gaseous Cr(OAc)3, name: tris(acetato)chromium; ωB97M-V//ωB97X-D3(BJ); ΔE for cation relaxation from the neutral equilibrium structure: -0.70 eV